Simulation summary

| Crystal | System | Theory | Remark | Energy relative to the polar Pca21 film [meV per formula unit] |
|---|---|---|---|---|
| Mg-doped polar orthorhombic HfO2 (Pca2₁) with Mg on 3.12% of cation sites and charge-compensating vacancies on 1.56% of O sites | on a (001) polar-phase template at +2% epitaxial strain, in its own energetically favored orientation, one Hf31MgO63 quasirandom configuration | r²SCAN+rVV10 | not checked against measurements | -15.5 |
| nonpolar orthorhombic Pbcn polymorph of HfO2 at an Sc cation fraction of 6.25% and a compensating O-vacancy site fraction of 1.56% | on a (001) polar-phase template at 0% epitaxial strain, in its own energetically favored orientation, one Hf30Sc2O63 quasirandom configuration | DFT-PBEsol | not checked against measurements | 88.7 |
| tetragonal (P42/nmc) Hf0.5Zr0.5O2 with Ca on 6.25% of the cation sites and compensating vacancies on 3.12% of the O sites | clamped to the polar phase's (111) plane at -2% biaxial strain, in its own lowest orientation, one quasi-random Hf15Zr15Ca2O62 cell | DFT-r2SCAN | the same calculation in r2SCAN+rVV10 missed its lab check; the tetragonal cell is distorted, and is tetragonal only on average | -38.5 |
| orthorhombic antipolar ZrO2 (space group No. 61, Pbca) containing gallium on 12.5% of its cation sites and charge-balancing oxygen vacancies on 3.12% of its O sites | on a (111) polar-phase template at +2% epitaxial strain, in its own energetically favored orientation, one Zr28Ga4O62 quasirandom configuration | DFT-PBEsol | not checked against measurements; the polar phase is strongly distorted | 47.3 |
| Hf0.5Zr0.5O2 with the monoclinic P21/c structure and 6.25% cationic substitution by Sn | on a (111) polar-phase template at +2% epitaxial strain, in its own energetically favored orientation, one Hf15Zr15Sn2O64 quasirandom configuration | DFT (LDA) | not checked against measurements | -10.7 |
| nonpolar orthorhombic Pbcn polymorph of HfO2 at an Be cation fraction of 3.12% and a compensating O-vacancy site fraction of 1.56% | on a (001) polar-phase template at -2% epitaxial strain, in its own energetically favored orientation, one Hf31BeO63 quasirandom configuration | DFT-r2SCAN | not checked against measurements | -11.1 |
| monoclinic (P21/c) HfO2 with La on 6.25% of the cation sites and Nb on 6.25% of the cation sites | clamped to the polar phase's (001) plane at -2% biaxial strain, in its own lowest orientation, one quasi-random Hf28La2Nb2O64 cell | DFT-r2SCAN | not checked against measurements | -30.2 |
| Hf0.5Zr0.5O2 with the monoclinic P21/c structure and 12.5% cationic substitution by Ce | on a (001) polar-phase template at +2% epitaxial strain, in its own energetically favored orientation, one Hf14Zr14Ce4O64 quasirandom configuration | HSE06 on r²SCAN+rVV10 geometries | not checked against measurements | -75.2 |
| antipolar orthorhombic (Pbca) Hf0.5Zr0.5O2 with Gd on 6.25% of the cation sites and compensating vacancies on 1.56% of the O sites | clamped to the polar phase's (001) plane at +2% biaxial strain, in its own lowest orientation, one quasi-random Hf15Zr15Gd2O63 cell | DFT-PBEsol | not checked against measurements | -18.6 |
| nonpolar orthorhombic Pbcn polymorph of HfO2 at an Ti cation fraction of 6.25% | on a (001) polar-phase template at +2% epitaxial strain, in its own energetically favored orientation, one Hf30Ti2O64 quasirandom configuration | DFT (LDA) | not checked against measurements | 156.3 |
| orthorhombic antipolar Hf0.5Zr0.5O2 (space group No. 61, Pbca) containing lutetium on 6.25% of its cation sites and charge-balancing oxygen vacancies on 1.56% of its O sites | on a (001) polar-phase template at -2% epitaxial strain, in its own energetically favored orientation, one Hf15Zr15Lu2O63 quasirandom configuration | DFT-PBEsol | not checked against measurements | -40.6 |
| orthorhombic antipolar Hf0.5Zr0.5O2 (space group No. 61, Pbca) containing gadolinium on 12.5% of its cation sites and charge-balancing oxygen vacancies on 3.12% of its O sites | on a (001) polar-phase template at 0% epitaxial strain, in its own energetically favored orientation, one Hf14Zr14Gd4O62 quasirandom configuration | DFT-PBEsol | not checked against measurements | 0.7 |
| tetragonal ZrO2 (P42/nmc) | epitaxially strained to the (011) plane of the polar phase at +3% biaxial strain, in its own lowest-energy orientation | HSE06 on r²SCAN+rVV10 geometries | the same calculation in r2SCAN+rVV10 missed its lab check; the tetragonal cell is distorted, and is tetragonal only on average | 30.9 |
| Hf0.5Zr0.5O2 with the monoclinic P21/c structure and 12.5% cationic substitution by Ti | on a (111) polar-phase template at -2% epitaxial strain, in its own energetically favored orientation, one Hf14Zr14Ti4O64 quasirandom configuration | DFT (LDA) | not checked against measurements; the monoclinic phase is strongly distorted | 7.0 |
| Be-doped polar orthorhombic Hf0.5Zr0.5O2 (Pca2₁) with Be on 3.12% of cation sites and charge-compensating vacancies on 1.56% of O sites | on a (111) polar-phase template at 0% epitaxial strain, in its own energetically favored orientation, one Zr16Hf15BeO63 quasirandom configuration | DFT-r2SCAN | not checked against measurements | 0.0 |